Computed values

Calculations on Ti3Pt (Pm-3n) (-2% biaxial strain in the (111) plane) with PET-OMAD-S (machine-learned potential) yield an elastic strain energy of 11.16 meV/atom and a half-trace of the in-plane stress tensor (compression negative) of -5.961 GPa.